BaY2ZnO5 in Pnma was studied in BSE on r2SCAN, where its linear dichroism of the O K edge equals 0.85 Mb and its depth of the O K edge's first peak under the conduction band by the Bethe-Salpeter equation equals 0.7 eV. Within r2SCAN, chalcopyrite AlCuSe2 in I-42d is found to have a theoretical Kane energy of the transition across the least direct gap of 1.84 eV.